Computed values

compound	system	theory	remark	defect transition level (-2/-3) above E_V of InAs [eV]	trap depth below the InAs conduction band edge, -2/-3 transition [eV]	(-2/-3) charge transition level above the VBM of amorphous HfO2 [eV]	(-2/-3) charge transition level below the CBM of amorphous HfO2 [eV]
In vacancy near the interface of HfO2 on an In-terminated InAs(001) surface	3.5 Å into the InAs from interface 2, the lower cation-terminated (001) face of InAs against HfO2, at a site bonded to 4 As	HSE06	one site in one model; one charge is only metastable; a nearby site is lower; a lower state of another sort isn't counted; this method missed its lab check	0.50	-0.26	2.62	2.93